Simulation summary

the ZnCd2S2Se(010) surface in Imm2 (6.1 Å thin film) was studied in HSE06@PBE, where its calculated smallest direct gap equals 2.575 eV. WHfN2 in P-3m1 was studied in GGA-PBE (remark: doubtful: it includes the strain energy of another functional's geometry), where its formation energy equals -0.8 eV per atom.